{"compound": "Ba3 In1 Pd8", "space_group": "R3m", "method": "r2SCAN", "interband ε2 (0.5 eV)": 12, "interband ε2 (0.75 eV)": 21, "interband ε2 (1 eV)": 31, "interband ε2 (1.25 eV)": 27, "interband ε2 (1.5 eV)": 27, "interband ε2 (2 eV)": 22}